| formula | space group | case | functional | remark | result |
|---|---|---|---|---|---|
| Mo₂WGe₆(010) | Immm | 16.4 Å film | HSEsol | - | calculated band-gap energy 0.0 eV |
| NiCo₂Fe₃(11-20) | P3m1 | 6.1 Å film | PBEsol | not the ground state | mean distance to the closest neighbouring atom 2.366 Å; geometric slab thickness excluding atomic radii 5.224 Å; shortest nearest-neighbor distance 2.321 Å |
| C2SiGe5 | Pm | - | PBEsol | - | E_f 0.4 eV/atom |
| AgWZr | P4/nmm | - | BEEF-vdW | - | N(E) within ~0.4 eV of E_F 0.650 states/eV per atom |
| Heusler InAu₂Er | - | - | vdW-DF-cx+U | - | N(E) within ~0.2 eV of E_F 1.048 states/eV per atom; Fermi velocity averaged over the Fermi surface 3.812 10⁵ m/s; spin polarization near E_F -58.57 %; maximum spin magnetic moment on a single atom 2.940 μ_B |
| Ru₆TaTi | P4/mmm | Pd atom occupying a Ru lattice site (next to 8 Ru and 4 Ti), 1 in 24 | PBEsol | - | substitutional energy -0.2 eV |
| Zn₂Hg₃Cd₂Te₇ | P1 | Al atom occupying a Hg lattice site (site 3 of 3), 1 in 6 | r²SCAN | - | calculated widest gap in the density of states around E_F 0.557 eV; calculated HOMO-LUMO gap 0.000 eV |
| L12 Cu₃Au | Pm-3m | Nb atom occupying a Cu lattice site, 1 in 24 | r²SCAN | - | substitutional energy 1.0 eV |
| SrCu2Al3 | Cmcm | neutral Cu-on-Al antisite (8-fold site), 24-atom cell | r²SCAN | - | N(E) within ~0.4 eV of E_F 0.305 states/eV per atom |
| MgNiIn | Pnma | (100) surface, 8.5 Å film | PBEsol | - | surface energy per unit area 1.2 J m-2 |
| ZnWNb₆ | I4/mmm | Ga atom occupying a Zn lattice site, 1 in 4 | r²SCAN | - | lattice parameter along the a axis 4.629 Å; lattice constant c 12.96 Å; average distance from the impurity site to the 8 nearest atoms 2.818 Å; relative change in mean atomic volume 0.095 % |
| MnSc₃C₃(001) | Cmcm | 7.0 Å film | HSE06 | doubtful: it includes the strain energy of another functional's geometry | surface energy per unit area 1.4 J m-2 |
| MoW₂Ta | Immm | - | r2SCAN+SOC | - | mean atomic volume 16 Å^3/atom |
| GaAlBP3 | P1 | - | PET-OMat-S (machine-learned potential) | - | B_0 98 GPa |
| RuTiSi(100) | Pnma | 12.1 Å film | r²SCAN | - | N(E) within ~0.2 eV of E_F 0.675 states/eV per atom |
| Al₄Ga₃Ba₂Si | P-4m2 | - | SG4 | doubtful | N(E) within ~0.4 eV of E_F 0.242 states/eV per atom |
| Cd₂RbCsP₂(11-20) | P-3m1 | 4.4 Å film | HSE06 | - | calculated minimum direct energy gap 1.507 eV |
| PtCs₄O₄ | I4/m | - | TM | doubtful: it includes the strain energy of another functional's geometry | E_f -1.1 eV/atom |
| CoNb₂(101) | I4/mcm | 7.7 Å film | PET-OMat-S (machine-learned potential) | - | surface energy per unit area 2.3 J m-2 |
| BaPt2As2 | I4/mmm | - | r2SCAN+SOC | doubtful: it includes the strain energy of another functional's geometry | E_f -0.8 eV/atom |
| Mo₃WS₃Te₅ | Pm | - | HSE06 | - | calculated widest gap in the density of states around E_F 1.142 eV; calculated HOMO-LUMO gap 1.142 eV |
| Ag₈Ge | - | (100)-oriented slab, about 9 Å thick, with Au for the outermost Ag | LDA | - | calculated band-gap energy 0.0 eV |
| WHf₂Si₃C₆ | P3m1 | neutral C antisite on the Si site (site 1 of 3), 36-atom cell | r²SCAN | - | N(E) within ~0.4 eV of E_F 0.179 states/eV per atom |
| NiZr₂Ge₂ | C2/m | - | HSE06 | - | N(E) within ~0.2 eV of E_F 0.391 states/eV per atom |
| Ga₃InSe₃S | - | Zn atom occupying a Ga lattice site (next to 1 In, 1 S and 2 Se) in a sheet, 1 in 12 | HISS | doubtful | conduction band minimum below the vacuum level 5.3 eV |
| Al₃Cu₄Ir₃ | P2/m | - | r²SCAN | - | N(E) within ~0.2 eV of E_F 0.454 states/eV per atom |
| Zn₄Mg₃O₇ | Imm2 | La atom occupying a Mg lattice site (site 2 of 2), 1 in 6 | HSE06 | - | calculated widest gap in the density of states around E_F 2.919 eV; calculated HOMO-LUMO gap 0.000 eV |
| SnIr₂SrSb | P4/nmm | - | HSE12s | - | calculated band-gap energy 0.0 eV |
| rhombohedral La2MnNiO6 | R-3 | Co substituting for Ni, 1 in 4 | r2SCAN+rVV10 | - | total spin moment m_s of the cell 21 μ_B; maximum spin magnetic moment on a single atom 2.763 μ_B |
| BaScZn2 | P4/mmm | (110) surface, 5.0 Å film | EV93 | - | work function Φ 2.5 eV |
| WSi₂O₆ | C2/c | Nb atom occupying a W lattice site, 1 in 4 | r²SCAN | - | lattice parameter along the a axis 9.894 Å; lattice parameter b 8.570 Å; lattice constant c 5.153 Å; average distance from the impurity site to the 6 nearest atoms 2.076 Å; relative change in mean atomic volume 1.509 % |
| AgAu₅Sc₆(010) | Cmmm | 7.2 Å film | HSE06 | doubtful: it includes the strain energy of another functional's geometry | surface energy per unit area 1.2 J m-2 |